Simulation summary

Q: What does HSE06 on r2SCAN geometries give for an In atom (neighbours O at 2.01, 2.16, 2.17, 2.22 and 2.29 Å; nearest metal In at 3.25 Å; 4.72 Å from the defect) at an O vacancy holding one H (charge 0; as H on metal; the missing O was bonded to 2 In and 1 Ga; nearest metals Ga at 1.7 Å, In at 2.6 Å, Ga at 2.9 Å, Zn at 3.2 Å and Ga at 3.5 Å) in amorphous InGaZnO4 of low density (5.53 g/cm³) (remark: not checked against measurements; a learned potential made the glass; it may ionize in a larger cell; this method's Ga and In couplings were 30 to 70% too small in two measured radicals; the isotropic part lacks core polarization; this form is never the stable one in HSE06)?
A: The ¹¹⁵In Fermi contact hyperfine coupling is 157 MHz, the smallest-magnitude principal value of the ¹¹⁵In hyperfine tensor is 153 MHz, the ¹¹⁵In HFCC (intermediate-magnitude principal component) is 154 MHz and the strongest principal hyperfine coupling to the indium-115 nucleus is 162 MHz.